DFT results

Q: What does r2SCAN meta-GGA give for Al at the Σ11 (113) symmetric tilt boundary about [1-10] in fcc Rh (on Rh sites, solute coverage 1.19 atoms/nm²)?
A: The minimum Al-Rh distance is 2.49 angstrom, the net atomic charge of the Al solute from Bader analysis is 2.09 e and the segregation-induced normal expansion of the grain boundary, relative to the undecorated boundary is 0.00 angstrom.